{"compound": "Cl3 Cu1 Rb1", "space_group": "No. 15", "system": "(1 1 0) face, RbCl-terminated, with Rb beneath, from the bulk band edges", "method": "HSE06 hybrid DFT", "valence band maximum below the vacuum level [eV]": 6.73}
{"compound": "CuCd2GaTe4", "space_group": "I-42m", "system": "(001) surface, ending in half a plane of Cd over 2 Te, from the bulk band edges", "method": "HSE06 hybrid DFT", "valence band maximum below the vacuum level [eV]": 5.05}
{"compound": "La1 O8 P2 Sc1", "space_group": "No. 164", "system": "(01-12) face, terminated by 2 O, with O beneath, from the bulk band edges", "method": "HSE06 hybrid DFT", "valence band maximum below the vacuum level [eV]": 8.88}
{"compound": "B2 F1 O4 Sb1", "space_group": "No. 145", "system": "(10-10) face, O-terminated, with SbF beneath, from the bulk band edges", "method": "r2SCAN meta-GGA", "valence band maximum below the vacuum level [eV]": 7.43}
{"compound": "Cu3 S3 Te1 V1", "space_group": "No. 160", "system": "(11-20) face, Cu-terminated, with S beneath, from the bulk band edges", "method": "r2SCAN meta-GGA", "valence band maximum below the vacuum level [eV]": 4.59}
{"compound": "dehydrated dioptase (CuSiO3)", "system": "(10-11) face, Cu-terminated, with 2 O beneath, from the bulk band edges", "method": "r2SCAN meta-GGA", "valence band maximum below the vacuum level [eV]": 6.62}
{"compound": "O1 Sb2 Sr2 Zn2", "space_group": "No. 194", "system": "(0001) face, Zn-terminated, with Sb beneath, from the bulk band edges", "method": "HSE06 hybrid DFT", "valence band maximum below the vacuum level [eV]": 4.79}
{"compound": "ordered Ba0.5Sr0.5HfO3", "space_group": "No. 121", "system": "(1 0 1) face, terminated by half a plane of BaO, with O beneath, from the bulk band edges", "method": "r2SCAN meta-GGA", "valence band maximum below the vacuum level [eV]": 6.21}
{"compound": "P2 S6 Sr2", "space_group": "No. 14", "system": "(0 1 1) face, SrS-terminated, with 2 S beneath, from the bulk band edges", "method": "HSE06 hybrid DFT", "valence band maximum below the vacuum level [eV]": 6.16}
{"compound": "F1 O4 P1 W1", "space_group": "No. 15", "system": "(0 0 1) face, PF-terminated, with O beneath, from the bulk band edges", "method": "r²SCAN+U", "valence band maximum below the vacuum level [eV]": 6.48}
{"compound": "Mn1 Mo1 O6 Sr2", "space_group": "No. 14", "system": "(1 0 -1) face, O-terminated, with O and O beneath, from the bulk band edges", "method": "r²SCAN+U", "valence band maximum below the vacuum level [eV]": 5.14}
{"compound": "ordered Zr0.75Ti0.25O2", "space_group": "No. 121", "system": "(1 1 2) face, O-terminated, with O and 2 O beneath, from the bulk band edges", "method": "r2SCAN meta-GGA", "valence band maximum below the vacuum level [eV]": 7.23}
{"compound": "Cu2 S1 Se3 Si1 Zn1", "space_group": "No. 8", "system": "(1 1 -1) face, terminated by half a plane of Zn, with S beneath, from the bulk band edges", "method": "r2SCAN meta-GGA", "valence band maximum below the vacuum level [eV]": 5.15}
{"compound": "Ca3As2", "space_group": "P-3m1", "system": "(10-10) surface, ending in half a plane of Ca over CaAs, from the bulk band edges", "method": "r²SCAN+rVV10", "valence band maximum below the vacuum level [eV]": 3.30}
{"compound": "Ga1 La3 O1 S5", "space_group": "No. 62", "system": "(0 0 1) face, GaS-terminated, with S and La beneath, from the bulk band edges", "method": "HSE06 hybrid DFT", "valence band maximum below the vacuum level [eV]": 7.04}
{"compound": "S2 Se1 Zr1", "space_group": "No. 11", "system": "(1 0 1) face, S-terminated, with Se beneath, from the bulk band edges", "method": "r²SCAN+rVV10", "valence band maximum below the vacuum level [eV]": 5.48}
{"compound": "Ba2 Cu5 S6 Y1", "space_group": "No. 12", "system": "(1 0 -1) face, Cu-terminated, with 2 S beneath, from the bulk band edges", "method": "HSE06 hybrid DFT", "valence band maximum below the vacuum level [eV]": 5.48}
{"compound": "B1 Be2 F1 O3", "space_group": "No. 167", "system": "(10-110) face, terminated by half a plane of F, with O beneath, from the bulk band edges", "method": "HSE06 hybrid DFT", "valence band maximum below the vacuum level [eV]": 10.18}
{"compound": "C12H10Cl3N2Sb", "space_group": "No. 2", "system": "(1 -1 1) face, terminated by H (out of CH2), with HCl, H, H, half a plane of C4H2, C2Cl, CH (out of CH2) and C beneath, from the bulk band edges", "method": "r²SCAN+rVV10", "valence band maximum below the vacuum level [eV]": 5.57}
{"compound": "Ba8 Bi4 F2 O1", "space_group": "No. 139", "system": "(1 0 1) face, BaO-terminated, with Ba beneath, from the bulk band edges", "method": "r²SCAN+rVV10", "valence band maximum below the vacuum level [eV]": 2.34}
{"compound": "As1 La2 O2 Sb1 Zn2", "space_group": "No. 99", "system": "(1 0 0) face, LaZnSbO-terminated, with LaZnAsO beneath, from the bulk band edges", "method": "HSE06 hybrid DFT", "valence band maximum below the vacuum level [eV]": 3.88}
{"compound": "ordered BaHf0.25Ti0.75O3", "space_group": "No. 107", "system": "(1 0 0) face, Ba4O4-terminated, with HfTi3O8 beneath, from the bulk band edges", "method": "r2SCAN meta-GGA", "valence band maximum below the vacuum level [eV]": 3.18}
{"compound": "As4 Cd1 Ga4 S1", "space_group": "No. 160", "system": "(01-120) face, S-terminated, with CdGa4As4 beneath, from the bulk band edges", "method": "HSE06 hybrid DFT", "valence band maximum below the vacuum level [eV]": 5.39}
{"compound": "CdSnSbP", "space_group": "Cc", "system": "(110) surface, ending in half a plane of Sb over Cd, Sb and Sn, from the bulk band edges", "method": "r²SCAN+rVV10", "valence band maximum below the vacuum level [eV]": 4.33}